- Sr5Bi3O12 (P-1): r²SCAN ρ × λ (worst axis) 928 ×10⁻¹⁶ Ω m²
- CsCuSeBr6 (C2): r²SCAN+rVV10 m_e* 4.90 m₀
- CuGaSe2 (P3m1): r²SCAN V_zz(Cu) 5.60 ×10²¹ V/m², (V_xx − V_yy)/V_zz at the Cu site 0.00, Cu quadrupolar coupling constant C_Q (absolute value) 29.8 MHz, highest NQR transition frequency for Cu 14.9 MHz, V_zz(Ga) -6.91 ×10²¹ V/m², (V_xx − V_yy)/V_zz at the Ga site 0.00
- La5Sn3O (P6_3/mcm): r²SCAN ω_p 1.70 eV, rms band velocity at the Fermi level 2.66 ×10⁵ m/s, electrical resistivity times electron MFP 47.0 ×10⁻¹⁶ Ω m², minimum plasma energy ħω_p 1.66 eV, maximum Drude plasma frequency 1.78 eV, resistivity scaling figure of merit ρλ for the best axis 37.6 ×10⁻¹⁶ Ω m²